DFT results

orthorhombic CGeSi2 [Fmm2]
functional: GGA-PBEsol
formation energy: 0.35 eV per atom

monoclinic AgO3Se [P21/m], using the AgTeO3 cell parameters
functional: r²SCAN
average nearest-neighbour interatomic distance: 1.882 Å
mean distance between the Se site and its first-shell neighbors: 1.841 Å